First-principles data

[HSE06] paraguanajuatite (Bi2Se3), cobalt on the bismuth site (remark: this charge state isn't settled): distance from the Co atom to its nearest neighbour, Se (charge -1) = 2.50 Å, displacement of the Co atom from the lattice site (charge -1) = 0.38 Å